{"formula": "reaction Si(CH3)(OH)2-NHSiH3 + HF + HCl (aq, Si-N cleavage, SiCN cluster model)", "case": "3 further explicit waters, etchant at 1 mol/L, its parts already together, associative path", "xc": "r2SCAN-D4/SMD//B3LYP-D4", "remark": "this method missed its lab check; the change with temperature is unreliable; ωB97M-V's Si-N barriers are far below those from measured etch rates", "log10 of the per-bond transition state theory rate in s⁻¹ at 80 °C with 1 M preformed etchant complex": 7.7}
{"formula": "bare Cu(111)", "case": "C atom (in C2H4; bonded to 2 H and C, and to Cu of the surface; one of 2 alike) of the adsorbed product of the step Et* → CH2=CH2* + H* (earlier: Et is adsorbed alone), coverage 1.14 per nm²", "xc": "r2SCAN ΔSCF on r2SCAN+rVV10 geometries", "remark": "the product may have lower forms", "C 1s core-level binding energy relative to EF (calibrated against one experimental peak) [eV]": 284.01}
{"formula": "rutile germanium(IV) oxide", "sg": "#136", "case": "point defect Rh_Ge", "xc": "HSE06", "upper limit of the stable charge-state range [e]": 1, "q_min (lowest stable charge state) [e]": -1}
{"formula": "aluminum at the coincidence-lattice interface between Ru(0001) and the N-terminated (0001) face of WC-type TaN", "case": "one solute atom per 1.01 nm², matched at 16:13 surface cells, rotated by 13.9°, TaN strained by 2.2% and 2.2%", "xc": "r2SCAN", "remark": "this method missed its lab check; an idealized interface, with no sites tried inside the TaN; the fracture surfaces are metastable", "change in Griffith work of interfacial separation per solute atom (Rice-Wang, negative if embrittling), solute on the ruthenium fracture surface [eV]": -0.07, "segregation-induced change in ideal work of fracture per unit area, solute ending up on the Ru fracture surface [J m-2]": -0.01}